ZrAu4 [Pnma], r2SCAN-optimized geometry with lattice parameters b < a < c by r2SCAN with spin–orbit coupling + Boltzmann transport with a constant relaxation time (remark: the same calculation in r2SCAN missed its lab check on Hall coefficients for a constant mean free path) => ordinary R_H (B ∥ a, B → 0, 295 K) -6.55 ×10⁻¹⁰ m³/C, initial slope dρ_H/dB of the ordinary Hall resistivity for B ∥ b at 295 K (negative if electron-like) -10.6 ×10⁻¹⁰ m³/C, ordinary part of the weak-field Hall coefficient at 295 K for H//c (R_H < 0 if electron-like) -4.50 ×10⁻¹⁰ m³/C, direction-averaged initial slope dρ_H/dB of the ordinary Hall resistivity at 295 K (negative if electron-like) -7.21 ×10⁻¹⁰ m³/C
Ir(CH2CHCH2)(CO)2* fragmentation step giving Ir(CO)2* + CH2CHCH2* on an IrAl(110) slab with an Al/Ir mixed termination by harmonic transition-state theory on RPBE//rev-vdW-DF2 => 200 °C forward rate constant, log10(k/s⁻¹) 2.1, 300 °C forward rate constant, log10(k/s⁻¹) 4.1, 400 °C forward rate constant, log10(k/s⁻¹) 5.5, log10 of the reverse rate constant in s⁻¹ at 300 °C, per site at unit coverages 2.0